Simulation summary

When an isolated slab with 8 metal-atom layers built from bulk ferroelectric Pca21 Hf0.5Zr0.5O2 in the (101) orientation (spontaneous polarization along c, Hf/Zr/Hf/Zr plane sequence, top and bottom surfaces each with 3 HF added per 37 Å²) is calculated with r2SCAN+rVV10 (remark: not checked against measurements; it may have no barrier to the lower form; only metastable), the distance between cation planes 1 and 2, counting from the positively polarised side is 1.732 angstrom, the distance between cation planes 2 and 3, counting from the positively polarised side is 1.857 angstrom, the distance between cation planes 3 and 4, counting from the positively polarised side is 1.847 angstrom, the distance between cation planes 4 and 5, counting from the positively polarised side is 1.832 angstrom, the distance between cation planes 5 and 6, counting from the positively polarised side is 1.843 angstrom and the distance between cation planes 6 and 7, counting from the positively polarised side is 1.830 angstrom.